[rVV10] WMo3S3Te5 (P1), Cl substituting for S (site 3 of 3), 1 in 6 (remark: doubtful: it relaxed to a cell whose proportions differ from the given one's by over 8%): substitution energy = 0.9 eV
[optB86b-vdW] delta′-dititanium nitride, (001)-oriented surface, slab thickness = 4.4 Å: work function Φ = 3.5 eV
[DFT-PBEsol] hexagonal trilithium phosphide, point defect Si_P, doped at 1 in 18, biaxially strained by +2% in the (0001) plane: substitution energy = 2.6 eV
[DFT-PBE] Cu2NbTi (P2/m), (100)-oriented surface, slab thickness = 9.6 Å: N(E) within ~0.2 eV of E_F = 1.077 states/eV per atom
[MACE-MPA-0 (machine-learned potential)] NbTaK2O6 (P4/mmm), neutral point defect V_O (next to 2 Nb), 30-site supercell, all Δμ = 0 relative to the elemental phases: ΔE_f = 4.6 eV
[DFT-HSE06] pyrite-type ruthenium(IV) sulfide (Pa-3), (001)-oriented surface, slab thickness = 11.2 Å: VBM depth below vacuum = 5.7 eV
[HSE06+D3(BJ)] theta-aluminum(III) oxide (C2/m), (100)-oriented surface, slab thickness = 17.4 Å: CBM depth below vacuum = 2.2 eV; vs measured: Al2O3 (phase not stated): electron affinity 1.92 eV
[DFT-PBEsol] L12 FeNi3 (Pm-3m), (111) surface, 4.0 Å film: average distance from each atom to its closest neighbor = 2.386 Å, slab thickness between the outermost nuclei = 1.950 Å, minimum atomic pair distance r_min = 2.386 Å
[MACE-MPA-0+D3(BJ) (machine-learned potential)] BiSbTe2 (P3m1), point defect In_Sb (site 3 of 3), 1 out of 9: substitution energy = 0.2 eV
[rVV10] cadmium carbodiimide (C2/m): calculated bandgap = 2.2 eV
[DFT-PBE] AlScYN3 (C2/m), (100)-oriented surface, slab thickness = 14.4 Å: surface energy γ = 2.1 J/m2
[DFT-PBE] GaAl2NP2 (P3m1), (11-20)-oriented surface, slab thickness = 3.6 Å (remark: doubtful: it includes the strain energy of another functional's geometry): surface energy γ = 0.5 J/m2
[DFT-r2SCAN] SiGe7 (Amm2), point defect C_Ge (site 4 of 5), 1 out of 28: lattice parameter along the a axis = 3.936 Å, cell length b = 9.580 Å, unit-cell parameter c = 9.692 Å, average distance from the impurity site to the 4 nearest atoms = 2.089 Å, relative change in mean atomic volume = -3.764 %
[DFT (LDA)] MoPBr (P6_3mc), nanosheet, 3 layers thick: cleavage energy E_cl = 0.9 J/m2
[EAM (force field)] PtAu (P4/mmm), (101) surface, 3.7 Å film: surface energy γ = 1.2 J/m2
[DFT-PBE] Zn2CuNi (Pmmm), -2.4% biaxial strain in the (010) plane, {001} in the parent tetragonal cell: N(E) within ~0.4 eV of E_F = 0.389 states/eV per atom
[DFT-PBE] L10 PtPd (P4/mmm), neutral Pt-on-Pd antisite, under -0.75% of biaxial strain in the (001) plane, 32-atom cell: mean outward displacement of first-shell atoms from the defect site = -0.001 Å, displacement d_max of the most displaced host atom = 0.014 Å
[DFT (LDA)] PbSiCl6 (P312): calculated bandgap = 3.4 eV
[DFT-PBE] marcasite-type nickel diarsenide, (100)-oriented surface, slab thickness = 4.7 Å: work function Φ = 4.6 eV
[PET-OMat-S (machine-learned potential)] Zn2STe (P3m1): volume per atom = 25 Å3/atom
[DFT-r2SCAN] Y3LaSe4 (Pm-3m), point defect Sr_La, 25% Sr substitution: lattice parameter along the a axis = 5.862 Å, average distance from the impurity site to the 6 nearest atoms = 2.916 Å, relative change in mean atomic volume = 0.325 %
[DFT-PBEsol] Zn2MgO3 (P3m1), point defect Ni_Zn (site 1 of 4), 1 out of 12: lattice parameter along the a axis = 3.257 Å, unit-cell parameter c = 15.47 Å, average distance from the impurity site to the 4 nearest atoms = 1.946 Å, relative change in mean atomic volume = -0.183 %
[DFT-PBEsol] Pb3S2Se (I4/mmm) (remark: without LO-TO splitting): highest phonon wavenumber at q = 0 (without LO–TO splitting) = 186 1/cm
[DFT-PBEsol] ilmenite-type nickel titanium trioxide, (0001)-oriented surface, slab thickness = 18.4 Å: total magnetic moment per atom = 0.4 μB/atom